Calculated properties

With transition-state theory on r²SCAN+rVV10 (no better than guessing on published processes), we obtain for the initial uptake of MoOF4 after the inhibitor (dimethylamino)trimethylsilane (100 Pa; a full layer wherever it stays) on bare Mo(110) surface relative to amorphous SiO2 with 4.1 OH nm⁻² (precursor partial pressure 10 Pa) (remark: this method missed its lab check on sticking probabilities; first steps on ideal surfaces, not a film's selectivity; one patch of a glass that a learned potential made; the slab has a lower form; this approach missed its lab check on selectivity; uptake on Mo(110) may be too high) a log10 of the Mo(110)/SiO2 uptake rate ratio at 250 °C of 11.2.